Calculated properties

At the DFT (r2SCAN) level, Rh substituting for Ti (8-fold site) in Ti5Si3 [P63/mcm] (1 in 20) shows a unit-cell edge length a of 7.421 Å, a c-axis length of 5.093 Å, an average nearest-neighbor distance at the 8-coordinate dopant site of 2.572 Å and a per-atom volume change ΔV/V0 of -0.992 %.
According to MGGAC, Hf4SnGe [P4/mcc, no. 124] has a D(E) averaged from about 0.4 eV below to about 0.4 eV above EF of 0.379 states/eV per atom.
At the DFT (r2SCAN) level, a neutral indium vacancy defect (VIn) in Mn2Pd4InSn [R-3m, no. 166] (32 atoms per supercell, pure elements as reference) (remark: doubtful: it includes the strain energy of another functional's geometry) shows a formation enthalpy of 2.10 eV.
According to DFT (r2SCAN), K2LiAgSe2 [P-4m2, no. 115] has a ΘD (elastic) of 223.5 K.